Simulation summary

At the PET-MAD corrected by r²SCAN+rVV10, by heating in classical dynamics level, Ba2BiSb2 (barium bismuth antimonide) (Immm) (temperature: 700) shows a temperature of its mean structure's first change of symmetry in dynamics under a potential corrected by DFT of 153 K.